DFT results

| crystal | space group | case | method | bulk modulus [GPa] |
|---|---|---|---|---|
| ordered ZnSe₀.₂₅Te₀.₇₅ | R3m | - | Stillinger-Weber (force field) | 64 |
| Ti₂Nb₂C₃ | C2/m | - | PET-OMAD-S (machine-learned potential) | 213 |
| Au₂InSn | P-6m2 | 1 + 1 superlattice | r²SCAN | 88 |
| KTiO3 | C2/m | - | GGA-PBEsol | 111 |